Calculated properties

hybrid DFT (HSE06) predicts that a F$_{O}$-N$_{O}$ pair in zircon-type ZrSiO$_{4}$ (charge -1, spin 1/2, about Cs symmetry, nucleus: N with 1 Si at 1.63 Å and 2 Zr at 2.06 to 2.15 Å, part of the defect, 4.63 Å from the atom with the most spin) (remark: this charge is never the stable one) has an a$_{iso}$(¹⁴N) of -0.03 MHz, a nitrogen-14 anisotropic hyperfine parameter (A∥ − a)/2 of 0.05 MHz, a ¹⁴N nuclear quadrupole coupling constant of 0.64 MHz, an electric field gradient asymmetry parameter of 0.12 and a Voronoi spin population of the atom of 0.000 electrons.
DD-PBE0 on HSE06 geometries gives Be on Ga's site next to a vacancy of N in wurtzite GaN (space group P63mc) (charge +1, spin 1/2, about C3v symmetry, nucleus: N with 4 Ga at 1.91 to 1.97 Å, 1.91 Å from the atom with the most spin, mean of 3 alike) (remark: this charge is never the stable one) an a$_{iso}$(¹⁴N) of 7.24 MHz, a nitrogen-14 anisotropic hyperfine parameter (A∥ − a)/2 of 2.00 MHz, a ¹⁴N nuclear quadrupole coupling constant of 0.60 MHz and a Voronoi spin population of the atom of 0.039 electrons.
PBEsol on HSE06 geometries gives a Ge$_{Al}$-N$_{i}$ pair in w-aluminum nitride (charge +1, spin 1/2, about Cs symmetry, nucleus: N with 1 Ge at 1.84 Å and 3 Al at 1.89 to 1.94 Å, 2.82 Å from the atom with the most spin, mean of 2 alike) an a$_{iso}$(¹⁴N) of 2.84 MHz, a nitrogen-14 anisotropic hyperfine parameter (A∥ − a)/2 of 0.97 MHz, a ¹⁴N nuclear quadrupole coupling constant of 1.89 MHz and a Voronoi spin population of the atom of 0.017 electrons.
r2SCAN on HSE06 geometries gives a C$_{N}$-Si$_{N}$ pair in β-silicon nitride (charge +1, spin 1/2, on the N site with 3 Si at a mean 1.73 Å and the N site with 3 Si at a mean 1.73 Å, about C1 symmetry, nucleus: N with 3 Si at 1.70 to 1.76 Å, 2.81 Å from the atom with the most spin) (remark: this charge is never the stable one; in a test radical the isotropic part was over 25% off the all-electron value) an a$_{iso}$(¹⁴N) of 15.3 MHz and a nitrogen-14 anisotropic hyperfine parameter (A∥ − a)/2 of 5.86 MHz.
hybrid DFT (HSE06) predicts that Al on Si's site next to O on N's site in Si2N2O (space group Cmc21) (charge -1, spin 1/2, about C1 symmetry, nucleus: N with 3 Si at 1.73 to 1.74 Å, 2.73 Å from the atom with the most spin) (remark: this charge is never the stable one) has an a$_{iso}$(¹⁴N) of 7.75 MHz, a nitrogen-14 anisotropic hyperfine parameter (A∥ − a)/2 of 2.24 MHz, a ¹⁴N nuclear quadrupole coupling constant of -2.11 MHz, an electric field gradient asymmetry parameter of 0.03, a Voronoi spin population of the atom of 0.052 electrons and a s-projected spin magnetization within the atom's PAW sphere of 0.003 electrons.
hybrid DFT (HSE06) predicts that an Al$_{B}$-N$_{B}$ pair in h-boron nitride (at the measured lattice, charge -1, spin 1/2, about C1 symmetry, nucleus: N with 3 N at 1.42 to 1.48 Å, part of the defect, 4.41 Å from the atom with the most spin) (remark: this charge is never the stable one; a lower, rearranged state exists) has an a$_{iso}$(¹⁴N) of 1.19 MHz, a nitrogen-14 anisotropic hyperfine parameter (A∥ − a)/2 of 0.07 MHz, a ¹⁴N nuclear quadrupole coupling constant of -8.14 MHz, an electric field gradient asymmetry parameter of 0.12 and a Voronoi spin population of the atom of 0.000 electrons.
PBEsol on HSE06 geometries gives a N$_{O}$-Zr$_{Hf}$ pair in baddeleyite-type hafnium oxide (charge +2, spin 1/2, on the O site with 3 Hf at a mean 2.08 Å, about C1 symmetry, nucleus: N with 1 O at 1.38 Å, 1 Zr at 2.15 Å and 1 Hf at 2.24 Å, part of the defect and with the most spin) an a$_{iso}$(¹⁴N) of 22.3 MHz, a nitrogen-14 anisotropic hyperfine parameter (A∥ − a)/2 of 35.5 MHz, a ¹⁴N nuclear quadrupole coupling constant of -6.41 MHz and a Voronoi spin population of the atom of 0.698 electrons.